barium silicide (Ba5Si3) (P4/ncc) by r2SCAN+SOC => N(E) within ~0.4 eV of E_F 0.489 states/eV per atom
Si2GeC (P63mc), As_C defect, substituted fraction x = 1/8 by LDA => N(E) within ~0.4 eV of E_F 0.183 states/eV per atom
GeSiCSn (P63mc) by GGA-PBEsol => N(E) within ~0.4 eV of E_F 0.092 states/eV per atom
ordered GaAs0.25Sb0.75 (P3m1) by GGA-PBE => N(E) within ~0.4 eV of E_F 0.056 states/eV per atom